First-principles data

With hybrid DFT (HSE06), we obtain for the complex formed by a carbon atom occupying an oxygen lattice site and a calcium atom occupying a hafnium lattice site (C(O)–Ca(Hf)) in monoclinic HfO2 (remark: the host may rearrange around Ca_Hf(0)) a binding energy of the complex (positive if bound) for neutral pair from neutral constituents of 5.11 eV.